First-principles data

PBEsol gives HfMn3Fe3Si6 (space group P2) (remark: not the ground state) an average bond length from Si to its 6 closest atoms of 2.429 Å. r²SCAN gives orthorhombic Nb6Si2CN3 (space group Amm2) an average bond length from Si to its 6 closest atoms of 2.508 Å.